Calculated properties

- SrPbSn2Se6 (P4/mmm): LAK (remark: doubtful: it includes the strain energy of another functional's geometry) ΔH_f -0.36 eV/atom